DFT results

| formula | space group | system | functional | remark | result | measured |
|---|---|---|---|---|---|---|
| rhombohedral ordered GaTe0.5Se0.5 | R-3m, No. 166 | -2% biaxial strain in the (11-20) plane | PBE | doubtful: the k-mesh, or the interpolation on it, may be too coarse | DOS near EF (about ±0.2 eV) 0.383 states/eV per atom | - |
| NiAs-type CrAs | P63/mmc | - | PBEsol | - | DOS near EF (about ±0.2 eV) 0.611 states/eV per atom; DOS spin polarization near EF 22.44 %; maximum spin magnetic moment on a single atom 2.284 Bohr magnetons | CrAs (MnP type, Pnma): ordered moment 1.7 μB (for Cr, double helical order) |
| tetragonal Ti2RhCu | P4/mmm, No. 123 | - | optB86b-vdW | - | DOS near EF (about ±0.2 eV) 1.181 states/eV per atom; average band velocity magnitude at EF 2.022 10⁵ m/s | - |
| rock-salt HgS | Fm-3m, No. 225 | at 2 GPa | PBE | - | DOS near EF (about ±0.2 eV) 0.433 states/eV per atom; average band velocity magnitude at EF 5.253 10⁵ m/s | - |
| γ-MoC | P-6m2 | - | LDA | - | DOS near EF (about ±0.2 eV) 0.206 states/eV per atom; average band velocity magnitude at EF 5.757 10⁵ m/s | - |
| tetrataenite (NiFe) | - | - | r2SCAN | - | DOS near EF (about ±0.2 eV) 0.610 states/eV per atom; average band velocity magnitude at EF 5.046 10⁵ m/s; DOS spin polarization near EF -53.27 %; shear modulus (VRH average) 82.83 GPa; Young's modulus (Voigt–Reuss–Hill average) 217.9 GPa; single-crystal elastic constant C11 355.4 GPa | - |
| trigonal CoZnTe2 | P-3m1, No. 164 | -0.75% uniaxial strain along [11-20] | RPBE | - | DOS near EF (about ±0.2 eV) 0.744 states/eV per atom; average band velocity magnitude at EF 4.005 10⁵ m/s; strain energy per atom 0.321 meV per atom; uniaxial tensile stress (negative in compression) -0.602 GPa | - |
| tetragonal SrMn2ZrO6 | P4/mmm, No. 123 | at 12 GPa | AM05 | - | DOS near EF (about ±0.2 eV) 0.391 states/eV per atom; DOS spin polarization near EF -45.36 %; maximum spin magnetic moment on a single atom 2.206 Bohr magnetons | - |